First-principles data

## VW2Si6 (0 1 0) surface [Immm], 3.9 Å thick
GGA-PBEsol results
density of states within about 0.2 eV of the Fermi level: 1.156 states/eV per atom
spin polarisation near the Fermi level: 11.22 %
largest spin moment on one atom: 0.773 μB